Simulation summary

With PBEsol, we obtain for the (11-20) surface of AgAlS2 (P3m1) (12.2 Å film) an ionization potential (IP) of 5.81 eV.
With revTPSS, we obtain for the (11-20) surface of trigonal Cd2SSe (P3m1, #156) (8.6-Å-thick slab) an ionization potential (IP) of 6.03 eV.
With PBE+D3(BJ), we obtain for the (11-20) surface of rhombohedral MgZnO2 (R3m, #160) (9.7-Å-thick slab) an ionization potential (IP) of 5.23 eV.
With HSE03, we obtain for a two-dimensional structure of Ga8Se5S3 (remark: doubtful) an ionization potential (IP) of 6.31 eV.
With PBE, we obtain for the (0001) surface of α-quartz germanium oxide (P3221, #154) (7.6-Å-thick slab) an ionization potential (IP) of 8.26 eV.
Calculations on the (110) surface of cubic magnesia (MgO) (Fm-3m, #225) (6.0-Å-thick slab) with PBE yield an ionization potential (IP) of 4.74 eV. Experimentally, MgO (Fm-3m) has an ionisation energy of 9.1 eV (UPS).
Calculations on a neutral Se-on-S antisite in a sheet of B6C3SeS2 (supercell of 36 atoms) with PW91 (remark: doubtful) yield an ionization potential (IP) of 4.67 eV.
Calculations on the (100) surface of BaHCl (P4/nmm) (8.7 Å film) with PBEsol yield an ionization potential (IP) of 4.80 eV.